[r2SCAN+rVV10] monoclinic CsC6HO4Cl2·2H2O (P21/c): elastic constant (C46) = -1.8 GPa
[DFT-r2SCAN] orthorhombic VSb (Pnma): elastic constant (C44) = 47.5 GPa, elastic constant (C55) = 94.8 GPa, elastic constant (C66) = 97.0 GPa